DFT results

| crystal | space group | theory | volume [Å³ per atom] |
|---|---|---|---|
| CdHg5Te6 | P31m | PET-OMAD-S (machine-learned potential) | 34.6 |